## Au3SnP7 (space group P21/m), (100)-oriented surface, Au2Sn-terminated, with 2 P beneath, from the bulk band edges
r²SCAN results
IP: 4.8 eV

## Hf3Ni4Sb4 (space group I-42m), (101) surface, ending in Ni over HfSb and Ni, from the bulk band edges
HSE results
IP: 4.5 eV

## hexagonal WSi2 (space group P6222), (10-10)-oriented surface, terminated by a half layer of Si, with Si beneath, from the bulk band edges
r²SCAN results
IP: 4.2 eV

## MgB2C2 (space group Cmce), (001)-oriented surface, terminated by a half layer of Mg, with BC3, B6C2 and BC3 beneath, from the bulk band edges
r²SCAN results
IP: 3.8 eV

## Ba4HfO6 (space group R-3c), (01-12)-oriented surface, O-terminated, with 2 Ba, O, O, Ba and O beneath, from the bulk band edges
HSE results
IP: 3.4 eV

## BaCaCuF6 (space group Imma), (010)-oriented surface, terminated by a half layer of F, with Cu beneath, from the bulk band edges
HSE results
IP: 7.9 eV

## NaGe2VO6 (space group C2/c), (110) surface, ending in O over VO, from the bulk band edges
HSE results
IP: 6.7 eV

## ordered W0.5Mo0.5Se2 (space group P-6m2), (0001)-oriented surface, Se-terminated, with W beneath, from the bulk band edges
HSE results
IP: 5.2 eV

## Ti2Ni2GaSb (space group I-42d), (112) surface, ending in Ti over Ti and 2 Ni, from the bulk band edges
HSE results
IP: 4.0 eV

## KInTe2 (space group I4/mcm), (100)-oriented surface, Te-terminated, with KIn beneath, from the bulk band edges
r2SCAN+rVV10 results
IP: 5.6 eV

## Li3AlH6 (space group R-3), (01-12) surface, ending in LiH2 over Li, from the bulk band edges
r²SCAN results
IP: 5.1 eV

## ordered Hg0.5Cd0.5O (space group R-3m), (10-14)-oriented surface, O-terminated, with HgCd beneath, from the bulk band edges
HSE results
IP: 7.3 eV